compound & space group & theory & result \\
\hline
NbIr$_2$Ba$_3$O$_9$ & P6$_3$/mmc, #194 & DFT-HSE06 & theoretical minimum vertical gap between the valence and conduction bands 1.12 eV \\
Sr$_8$P$_5$H & I$\bar{4}$, #82 & r2SCAN+rVV10 & theoretical minimum vertical gap between the valence and conduction bands 1.98 eV \\
GaSrH$_4$I & C2/m, #12 & DFT-HSE06 & theoretical minimum vertical gap between the valence and conduction bands 4.70 eV; theoretical band gap in the presence of spin-orbit coupling 4.50 eV; theoretical direct band gap with SOC 4.57 eV \\
BeBa$_2$P$_2$ & Ibam, #72 & DFT-HSE06 & theoretical minimum vertical gap between the valence and conduction bands 1.17 eV; theoretical band gap in the presence of spin-orbit coupling 1.09 eV \\
Ca$_2$Ba$_3$As$_4$ & C2/m, #12 & DFT-HSE06 & theoretical minimum vertical gap between the valence and conduction bands 0.40 eV; theoretical band gap in the presence of spin-orbit coupling 0.31 eV; theoretical direct band gap with SOC 0.38 eV \\
C$_4$H$_{12}$Si & Pnma, #62 & DFT-HSE06 & theoretical minimum vertical gap between the valence and conduction bands 7.21 eV; theoretical band gap in the presence of spin-orbit coupling 7.21 eV \\
cubic pyrochlore Nb$_2$Cd$_2$O$_7$ & - & DFT-r2SCAN & theoretical minimum vertical gap between the valence and conduction bands 3.02 eV \\
MgCa$_3$Br$_2$Cl$_6$ & C2/m, #12 & DFT-HSE06 & theoretical minimum vertical gap between the valence and conduction bands 5.89 eV; theoretical band gap in the presence of spin-orbit coupling 5.83 eV \\
C$_{14}$H$_{12}$CoN$_4$O$_5$ & C2/m, #12 & DFT-HSE06 & theoretical minimum vertical gap between the valence and conduction bands 2.12 eV \\
CsYBe2Br8 & R-3 & DFT-HSE06 & theoretical minimum vertical gap between the valence and conduction bands 4.45 eV; theoretical band gap in the presence of spin-orbit coupling 4.28 eV; theoretical direct band gap with SOC 4.42 eV \\
MnCrO4 & C2/m & DFT-HSE06 & theoretical minimum vertical gap between the valence and conduction bands 2.32 eV \\
CaGeN2 & I-42d & GW (G0W0@r2SCAN) & theoretical minimum vertical gap between the valence and conduction bands 4.33 eV; Z factor at the valence band edge 0.78; QP weight at the CBM 0.82; theoretical band gap in the presence of spin-orbit coupling 4.33 eV; theoretical direct band gap with SOC 4.33 eV \\